Simulation summary

Crystal & Symmetry & System & Theory & Remark & Principal ⁷⁷Se hyperfine value (smallest in size) [MHz] & Principal ⁷⁷Se hyperfine value (middle in size) [MHz] & Principal ⁷⁷Se hyperfine value (largest in size) [MHz] \\
\hline
zinc-blende Si₀.₅Ge₀.₅ & - & Se_Si, an ordered alloy, charge +1, spin 1/2, about Td symmetry, nucleus: Se with 4 Ge at 2.59 to 2.60 Å, part of the defect, 2.59 Å from the atom with the most spin & hybrid DFT (HSE06) & the isotropic part lacks core polarization; in a test radical the isotropic part was over 25% off the all-electron value & 2095 & 2095 & 2095 \\
diamond cubic Si & Fd-3m & Se_Si-Niᵢ, charge +1, spin 1/2, about Cs symmetry, nucleus: Se with 1 Ni at 2.43 Å and 4 Si at 2.46 to 2.68 Å, part of the defect, 2.49 Å from the atom with the most spin & hybrid DFT (HSE06) & probably depends on the cell's size; the isotropic part lacks core polarization; in a test radical the isotropic part was over 25% off the all-electron value & 1847 & 1863 & 1871 \\